HSE06-D3(BJ)//r²SCAN+rVV10 gives the etch step *Ga + *AsH2 + HBr(g) → *Ga-Br + AsH3(g) (HBr turning AsH2 into AsH3; once the site has reacted with 1 HBr) on GaAs(110) terminated by one OH per top Ga and one H per top As (1.35 nm² cell) (remark: not checked against measurements; the surface is metastable, as it has a lower form) an overall reaction energy, separated reactants to separated products of -0.17 eV.
G0W0@ωB97X-D3(BJ)//ωB97X-D3(BJ) gives gaseous Ti(vinyl)4 (name: tetravinyltitanium) (remark: not checked against measurements) a binding energy of the occupied level numbered 1 from the HOMO, degenerate sets counted once of 9.5 eV, a binding energy of the occupied level numbered 2 from the HOMO, degenerate sets counted once of 9.6 eV, a binding energy of the occupied level numbered 3 from the HOMO, degenerate sets counted once of 9.8 eV, a binding energy of the occupied level numbered 4 from the HOMO, degenerate sets counted once of 9.9 eV, a binding energy of the occupied level numbered 5 from the HOMO, degenerate sets counted once of 10.3 eV and a binding energy of the occupied level numbered 6 from the HOMO, degenerate sets counted once of 13.6 eV.
HSE06 hybrid DFT gives Ga at the Al position neighboring N at the O position in sapphire (aluminum(III) oxide) (in its lowest form at each charge) (remark: not checked against measurements) an acceptor ionization energy (0/−) of 2.71 eV, a pressure coefficient of the (0/-1) transition level relative to the valence band maximum of 5 meV/GPa and a pressure coefficient of the (0/-1) transition level relative to the conduction band, as depth below the CBM of 46 meV/GPa.
PBEsol ΔSCF on r²SCAN+rVV10 geometries gives a surface Pt atom (bonded to 9 Pt, and to N and Hf of the adsorbate; 0.3 Å above the adsorbate-free surface's top heavy atom) beside the adsorbed product of the step Hf(NMe2)4 → Hf(NMe2)3* + NMe2* on pristine Pt(111) (coverage 0.94 per nm²) (remark: its lab check passed, but had no case like this; the program warned about the relaxation's electronic state; the product may have lower forms) a BE(Pt 4f7/2) relative to the Fermi edge with single-line experimental calibration of 71.27 eV and a Pt 4f7/2 CLS relative to the substrate component of 0.21 eV.
transition-state theory on rev-vdW-DF2//r²SCAN+rVV10 gives the reaction O-H* + Si2Cl6 → O-Si(SiCl3)Cl2* + HCl (first ligand exchange; SiCl3 = trichlorosilyl) on hydroxylated wurtzite ZnO(10-10) with 3.0 terminal OH, 3.0 bridging OH and 3.0 H2O per nm² (1.34 nm² cell) (remark: r2SCAN+rVV10 missed its lab check on barriers; a barrierless path may exist; a lower path may exist) a log10 r (r in s⁻¹ per free site), from the gas phase at 1 Torr and 100 °C of 0.9, a log10 r (r in s⁻¹ per free site), from the gas phase at 1 Torr and 200 °C of 0.7, a log10 r (r in s⁻¹ per free site), from the gas phase at 1 Torr and 300 °C of 0.6 and a log10 r (r in s⁻¹ per free site), from the gas phase at 1 Torr and 400 °C of 0.6.
binary-encounter-Bethe (BEB) theory on G0W0 levels//ωB97X-D3(BJ) gives gaseous Ta(NH2)4 (name: tetraamidotantalum) (remark: not checked against measurements) a total electron-impact ionization cross section at 50 eV of 17.8 Å², a total electron-impact ionization cross section at 70 eV of 18.5 Å², a total electron-impact ionization cross section at 100 eV of 17.9 Å², a total electron-impact ionization cross section at 200 eV of 14.1 Å², a total electron-impact ionization cross section at 500 eV of 8.27 Å² and a total electron-impact ionization cross section at 1000 eV of 5.01 Å².
rev-vdW-DF2 gives the reaction Mo((CH3)3CN)2(N(CH3)2)2* → Mo((CH3)3CN)(N(CH3)2)2* + (CH3)3CN* on Mo(321) precovered with 3.0 N(CH3)2 per nm² (1.67 nm² cell) (remark: this method missed its lab check on clean surfaces' barriers; the saddle has no imaginary mode on a rigid slab; it binds differently on the clean surface; the clean surface's value is doubtful) a TS energy shift, covered minus clean surface, gas-referenced of 5.13 eV.
RPBE on r²SCAN geometries gives vacancy-mediated migration of Ti in molybdenum monophosphide (MoP) [P-6m2, hexagonal] (on Mo's site, paired with a vacancy of Mo) (remark: the same calculation in r2SCAN missed its lab check; a structure wasn't relaxed in its final electronic state; a saddle isn't fully relaxed) an activation energy of diffusion at a fixed vacancy concentration of 3.82 eV.
LAK on r²SCAN geometries gives an O atom (bonded to 4 In; 2.56 Å from the defect) at an O vacancy holding two H (charge +2; as one H on metal and a hydroxyl; the missing O was bonded to 4 In; nearest metals In at 1.9 Å, In at 2.0 Å, In at 2.4 Å, In at 2.6 Å and In at 3.3 Å) in a-In-Zn-O (cation ratio In:Zn = 2:1) (remark: such values missed their lab check; a learned potential made the glass; includes a lasting rearrangement of the glass) a C_Q(¹⁷O) of 1.73 MHz.
r²SCAN+rVV10 gives a bilayer of α-In2Se3-type In2Te3 (fourfold side down) on α-In2Se3-type In2Te3 (fourfold side up) with its upper layer shifted 5/12 of the cell's long diagonal from AcBbA AcCbA stacking (sites lettered from the bottom, anions in capitals, AcBbA BaAcB is at 1/3) (remark: not checked against measurements) an energy relative to AcBbA BaAcB stacking of 9.99 meV per unit cell and a van der Waals gap (distance between facing atomic planes) of 3.469 angstrom.
ωB97X-D3(BJ) gives the reactant complex (RC) for the ligand-exchange reaction Rh(CH3)F5 + Al(CH3)3 → Rh(CH3)2F4 + Al(CH3)2F in the gas phase (quartet) a r_F–Al (extra reactant–reactant bond) of 1.95 angstrom, a bond order (Mayer) of the additional F···Al bonding interaction between the reactants of 0.39, a Hirshfeld fragment charge (first reactant) of -0.12 e and a summed atomic spin populations Σρ_spin of the reactant 1 fragment of 2.01.
LAK on r²SCAN geometries predicts that Zn-site-doped InGaZnO4 (R3m, Sc/(Sc + Zn) = 6.25 at.%, N_Sc = 7.7×10²⁰ cm⁻³) (crystal with Ga and Zn in separate layers, periodic array of neutral dopants, at the undoped r2SCAN lattice, no spin-orbit coupling) (remark: not checked against measurements) has a VBM shift upon doping, with host-core alignment of -0.072 eV, a VBM spectral weight of 86 %, a Sc share of the VB edge of 0.3 %, a change in CBM energy due to doping, with the host atom cores as reference of 0.012 eV, a CBM spectral weight of 99 % and a Sc contribution to the conduction band minimum of 0.4 %.
rev-vdW-DF2 gives an ordered monolayer of the phosphonic acid C6H2F5O3P (R-PO(OH)2 → RPO3H* + ½ H2, R = pentafluorophenyl) on clean (100) facet of TiN (3.2 molecules per nm², 2 per cell) (remark: this kind of calculation missed its lab check; such changes were mostly too negative) a work function shift ΔΦ on coating of 1.59 eV.
harmonic transition-state theory on r²SCAN+rVV10//rev-vdW-DF2 gives the reaction HfCp(NH)Cl2* → Hf(HCl)CpNCl* on Hf/N-terminated HfN(100) (remark: the same calculation in rev-vdW-DF2 missed its lab check on barriers; no saddle, and the path may rise further) a decadic logarithm of the forward rate coefficient in s⁻¹ at 200 °C of -20.2, a decadic logarithm of the forward rate coefficient in s⁻¹ at 300 °C of -14.1, a decadic logarithm of the forward rate coefficient in s⁻¹ at 400 °C of -9.8 and a log10(k_rev/s⁻¹) at 300 °C of 8.4.
r²SCAN on HSE06 geometries predicts that Nb at the Hf position neighboring the O vacancy in monoclinic hafnium(IV) oxide (charge -2, spin 1/2, on the O site with 4 Hf at a mean 2.20 Å, about C1 symmetry) has a total net spin on hafnium atoms of 0.02 electrons, a total net spin on niobium atoms of 0.77 electrons and a total net spin on oxygen atoms of 0.20 electrons.
r2SCAN meta-GGA gives a Si-on-Hf antisite defect in hafnon (hafnium(IV) silicate) (net spin 1 μB at charge -1 and 0 μB at charge -2) (remark: such values missed their lab check) a Franck–Condon shift dFC in charge state -1, from the geometry of charge state -2 of 1.52 eV, a mean number of phonons emitted (Huang–Rhys factor) on relaxing in charge state -1 from the charge -2 geometry of 28, an energy of the effective phonon mode at charge -1, 1D configuration coordinate for the -1/-2 transition of 48 meV, a Franck–Condon shift dFC in charge state -2, from the geometry of charge state -1 of 1.38 eV, a mean number of phonons emitted (Huang–Rhys factor) on relaxing in charge state -2 from the charge -1 geometry of 31 and an energy of the effective phonon mode at charge -2, 1D configuration coordinate for the -1/-2 transition of 38 meV.
r²SCAN ΔSCF on r²SCAN+rVV10 geometries predicts that a surface O atom (bonded to H and Zr, and to Hf of the adsorbate; donating an H bond to O; 0.9 Å above the adsorbate-free surface's top heavy atom) beside reacted Hf(NEt2)4 (turned into C16H41HfN4 (with H from the slab, on O)) on hydroxylated monoclinic ZrO2(-111), with 4.5 bridging OH per nm² (coverage 0.56 per nm²) (remark: its lab check passed, but had no case like this; other products may be lower) has an O 1s core-level binding energy (CLBE, from the surface's pre-adsorption vacuum level, aligned to one measured peak) of 535.60 eV, an O 1s CLS relative to the substrate component of 0.94 eV, an O 1s BE shift from the substrate line (initial-state part only) of 0.13 eV and a core-hole screening contribution to the O 1s BE shift relative to the substrate signal of 0.81 eV.
harmonic transition-state theory on r²SCAN+rVV10//rev-vdW-DF2 gives the reaction CH* → C* + H* on Si/Ti-terminated Ti5Si3(0001) (remark: the same calculation in rev-vdW-DF2 missed its lab check on barriers; run without spin, with rev-vdW-DF2's change with spin added; the program warned about an electronic state) a decadic logarithm of the forward rate coefficient in s⁻¹ at 200 °C of 3.7, a decadic logarithm of the forward rate coefficient in s⁻¹ at 300 °C of 5.3 and a decadic logarithm of the forward rate coefficient in s⁻¹ at 400 °C of 6.4.
r²SCAN+rVV10 gives the etch step (*Ge)(*GeF)GeF2 + Br2(g) → (*Ge)GeBrF2 + *GeBrF (Br2 breaking the Ge-Ge chain bond; once the site has reacted with 1 F2) on Ge(110), with one F on each top Ge atom (1.36 nm² cell) a length of the new Ge-Br bond in the product (shorter of two) of 2.26 Å and a length of the new Ge-Br bond in the product (longer of two) of 2.27 Å.
HSE06 hybrid DFT gives a Si atom (bonded to 4 Si at 2.41 to 2.54 Å; 0.8 Å from the defect's centre; 4.0 Å into the Si from the interface) at a Si vacancy (charge -1; spin moment 1 μB; 4.6 Å into the Si from the interface) in a stack of HfO2-covered Si(001) (remark: one small model of the interface; atoms move off their sites) a q_Si (IAO, ground state) of 0.07 e.
r2SCAN meta-GGA predicts that a Ga atom (bonded to 4 O at 1.77 to 1.88 Å) in a-Ga-Zn-O (cation ratio Ga:Zn = 5:1) (defect-free, quenched sample 3) (remark: such values missed their lab check; a learned potential made the glass) has a ⁷¹Ga QCC (C_Q) of -25.0 MHz and an asymmetry ηQ of the quadrupole coupling tensor of 0.30.
r²SCAN+rVV10 gives the band of the C-H stretch of CH2 bonded to three Ru (the lower in wavenumber of 2 such; one mode per cell) at the reacting site after the step Me* → CH2* + H* (earlier: Me is adsorbed alone) on bare Ru(0001) surface (1.0 nm² cell) (remark: such values missed their lab check in r2SCAN+rVV10; the product may have lower forms) a harmonic normal-mode frequency of 1961 cm^-1, a 0→1 transition wavenumber (Morse oscillator estimate) of 1825 cm^-1 and an ω_harm (D in place of H) of 1429 cm^-1.
r²SCAN+rVV10 gives the reaction Se (adatom) + Si (top layer) → Se (top layer) + Si (adatom) (an adatom's exchange into the top layer) on clean Si0.75Ge0.25(001)-2×1, strained to the lattice of Si (−1.0%) (2.36 nm² cell) (remark: a bare dimer is flat rather than buckled in some state; one random arrangement of the alloy) an E_ZPE(TS) − E_ZPE(initial state) of -0.04 eV and a zero-point energy correction to the reaction energy of -0.02 eV.
HSE06-D3(BJ)//r²SCAN+rVV10 gives a neutral In atom on Si's site in H-terminated Si(001)-(2×1) slab with both in-plane lattice constants changed by −1.5% (2.29 nm² cell) (remark: its k-points omit Γ, so the gap may be too wide) a computed gap of the thin slab with its surface states (with In in the top atomic layer, without that site's H) of 1.62 eV, a highest occupied level of the slab (with In in the top atomic layer, without that site's H, relative to vacuum) of -5.08 eV and a lowest unoccupied level of the slab (with In in the top atomic layer, without that site's H, relative to vacuum) of -3.46 eV.